Sc3InN4 in No. 59, titanium-for-scandium substitution (Ti_Sc) (site 2 of 3), 1 of 12 replaced
functional: r2SCAN+rVV10
calculated widest band gap in the vicinity of the Fermi level: 0.788 eV
calculated HOMO-LUMO energy gap ΔEHL: 0.000 eV

InGaN2, (100)-cut slab, t_film ≈ 8 Å, surface ∥ parent {11-20}_hex, Y replacing the outermost In
functional: hybrid DFT (HSE06)
calculated band-gap energy: 2.05 eV

Hf2ZrTiO8 in No. 12, neutral hafnium vacancy (V_Hf), 36-atom supercell, referenced to the pure elements
functional: hybrid DFT (HSE06)
remark: doubtful: it includes the strain energy of another functional's geometry
defect formation enthalpy ΔHf: 18.61 eV

Ba5Ca in No. 38, (010) facet, 4.3 Å thick
functional: DFT (PBEsol)
remark: doubtful: the cells may differ in a second way, such as a distortion that only some of them made, so their differences needn't come from the stated change
near-Fermi-level density of states (DOS, window half-width ≈ 0.2 eV): 2.081 states/eV per atom

Ca3Zn2Ge4 in No. 12, (110) facet, 11.7 Å thick
functional: SG4
workfunction: 3.11 eV

LiBaBi in No. 129, neutral bismuth vacancy (V_Bi), supercell of 24 atoms
functional: AM05
remark: doubtful
total spin magnetic moment of the cell: 0.003 μB
highest spin moment of any atom: 0.000 μB

MnGa2O4 in No. 12, (110) facet, 14.3 Å thick
functional: r2SCAN+rVV10
remark: not the ground state
calculated band-gap energy: 0.75 eV

TiAl6 in No. 12, (100) facet, 14.2 Å thick
functional: HSEsol
calculated band-gap energy: 0.00 eV